[r2SCAN+rVV10] clean Cu(111), reaction Ru(EtCp)2 → C14H17Ru* + H* (by C-H scission; Ru(EtCp)2 = bis(ethylcyclopentadienyl)ruthenium) at a full inhibitor layer of 1-hexene (bound by BuCHCH2 → C6H11* + ½ H2; 2.7 per nm²), A = 1.48 nm² per cell (remark: an unconfirmed saddle): q_Bader of the reacting Cu atom at the transition state = 0.17 e, q_Bader of the reacting C atom at the transition state = -0.18 e, q_Bader of the reacting H atom at the transition state = -0.13 e